Computed values

According to TM, BiIn$_{17}$As$_{18}$ (R3m, #160) (remark: doubtful) has a maximum site-projected spin moment of 0.025 μ_B.
According to SCAN, neutral Zn on the Y site (14-fold site) in Zn$_{2}$RhY$_{3}$ (P4/mmm, #123) (supercell size: 24 atoms, reference: pure elements) (remark: doubtful: it includes the strain energy of another functional's geometry) has a defect formation enthalpy ΔH$_{f}$ of 1.5 eV.